{"formula": "ScInGa2O6", "sg": "R3", "xc": "MACE-MPA-0+D3(BJ) (machine-learned potential)", "lowest zone-centre optic mode frequency (negative when imaginary) [cm^-1]": 146.4}
{"formula": "FePt3Co2", "sg": "Pmmm", "xc": "MACE-MPA-0 (machine-learned potential)", "lowest zone-centre optic mode frequency (negative when imaginary) [cm^-1]": 41.73}
{"formula": "Pb6S3SeTe2", "sg": "P2/m", "case": "+1.5% biaxial strain in the (001) plane", "xc": "DFT-PBE", "length of lattice vector a [Å]": 7.760, "unit-cell edge length b [Å]": 4.478, "c-axis lattice parameter [Å]": 10.64, "crystallographic density D_x [g/cm^3]": 7.518, "mean nearest-neighbour (NN) spacing [Å]": 3.084, "shortest bond length from S to its first coordination sphere [Å]": 3.006}
{"formula": "lead(II) chloride (PbCl2)", "case": "ultrathin sheet, +1.5% in-plane biaxial strain", "xc": "PET-OMat-S (machine-learned potential)", "E_strained − E_unstrained [meV per atom]": 1.679, "avg. in-plane σ_2D (tension > 0) [N/m]": 0.316}
{"formula": "WReS3Se", "sg": "P3m1", "xc": "PBE+D3(BJ)", "DOS near E_F (about ±0.2 eV) [states/eV per atom]": 0.414}
{"formula": "CaMg2Sb2", "sg": "P-3m1", "xc": "RPBE", "B_0 [GPa]": 38}
{"formula": "HgGaSSe", "case": "ultrathin sheet", "xc": "DFT (LDA)", "calculated band gap E_g [eV]": 0.00}
{"formula": "Bi3SbTe6", "case": "ultrathin sheet, +1.2% in-plane biaxial strain", "xc": "DFT (r2SCAN)", "calculated band gap E_g [eV]": 1.04}
{"formula": "ordered In0.25Al0.75Sb", "sg": "Amm2", "xc": "DFT-PBEsol", "calculated band gap E_g [eV]": 0.61}
{"formula": "alpha-hafnium", "xc": "DFT (r2SCAN)", "DOS near E_F (about ±0.2 eV) [states/eV per atom]": 0.669}
{"formula": "alumotantite (aluminium tantalate)", "case": "+2% axial strain along [010] at fixed cross-section", "xc": "HSE06@PBE", "calculated band gap E_g [eV]": 5.20}
{"formula": "chromium(III) phosphate (CrPO4)", "case": "ultrathin sheet", "xc": "DFT-PBE", "remark": "doubtful", "electron affinity [eV]": 5.33}
{"formula": "CrMoO6", "case": "ultrathin sheet", "xc": "PET-MAD-S 1.6 (machine-learned potential)", "lowest zone-centre optic mode frequency (negative when imaginary) [cm^-1]": 78.15}
{"formula": "L12 Pd3Fe", "sg": "Pm-3m", "case": "ε_biax = +1.2% in the (001) plane", "xc": "DFT-PBE", "DOS near E_F (about ±0.2 eV) [states/eV per atom]": 0.922, "average band velocity magnitude at E_F [10⁵ m/s]": 2.941, "DOS spin polarization near E_F [%]": -50.22, "maximum site-projected spin moment [μB]": 3.300, "E_strained − E_unstrained [meV per atom]": 2.341, "average of the two in-plane principal stresses (tension taken as positive) [GPa]": 2.109, "measured": "unstrained Pd3Fe (Pm-3m): ordered moment 3 μB (for Fe, atomically ordered, neutron diffraction)"}
{"formula": "MnZrSiO5", "sg": "P-1", "xc": "PBE+U", "total magnetic moment per atom [μ_B/atom]": 0.00}
{"formula": "diindium pentatelluride (In2Te5)", "sg": "I4/m", "xc": "DFT-PBEsol", "elastic modulus C33 [GPa]": 53.81, "elastic modulus C44 [GPa]": 12.14, "Voigt-Reuss-Hill Poisson ratio ν_VRH": 0.193, "polycrystalline P-wave velocity [km s⁻¹]": 2.544, "transverse acoustic velocity v_T in polycrystalline form [km s⁻¹]": 1.570, "Debye temperature from elastic constants [K]": 160.4}
{"formula": "MgLa2O4", "sg": "I4/mmm", "case": "+2.4% uniaxial strain along [110]", "xc": "DFT-PBE", "E_strained − E_unstrained [meV per atom]": 3.970, "uniaxial stress (tension positive) [GPa]": 3.827}
{"formula": "ordered Sn0.0625Si0.4375Ge0.5", "sg": "Pm", "case": "(100)-plane biaxial strain: +2%, cell clamped out of plane", "xc": "DFT-PBEsol", "calculated smallest valence-to-conduction band gap at the same k-point [eV]": 0.195}
{"formula": "alpha-gallium(III) oxide", "xc": "DFT-PBEsol", "length of lattice vector a [Å]": 5.006, "c-axis lattice parameter [Å]": 13.46, "crystallographic density D_x [g/cm^3]": 6.394, "mean nearest-neighbour (NN) spacing [Å]": 1.932, "shortest bond length from Ga to its first coordination sphere [Å]": 1.932, "longest center-to-vertex distance in the Ga coordination polyhedron [Å]": 2.081, "measured": "a = 4.979, c = 13.429 Å (α (corundum type), 297 K, X-ray diffraction), density 6.44 g/cm³ (α, X-ray density)"}
{"formula": "GaBAsP", "sg": "R3m", "xc": "rev-vdW-DF2", "remark": "without LO-TO splitting", "maximum zone-center phonon frequency (no LO-TO splitting) [cm^-1]": 698}
{"formula": "ZrPtS4", "sg": "P2/m", "case": "-3% biaxial strain in the (100) plane", "xc": "LDA (VWN)", "calculated smallest valence-to-conduction band gap at the same k-point [eV]": 0.630}
{"formula": "TaNbO5", "sg": "Pmm2", "case": "uniaxial strain ∥ [001]: -1%", "xc": "DFT-PBE", "effective mass of electrons [m_e]": 0.58}
{"formula": "ordered ZnS0.5Se0.5", "sg": "P3m1", "case": "ε_biax = +2% in the (0001) plane", "xc": "DFT-PBE", "effective mass of electrons [m_e]": 0.14}
{"formula": "YPt2CdP", "sg": "P4/nmm", "case": "lattice fixed to that of YPt2InP", "xc": "DFT-PBEsol", "mean nearest-neighbour (NN) spacing [Å]": 2.638, "mean Cd-site bond distance (CN = 5) [Å]": 2.647}